Ga2AlP3 [F222] by OFR2 -> D(E) averaged from about 0.4 eV below to about 0.4 eV above E_F 0.316 states/eV per atom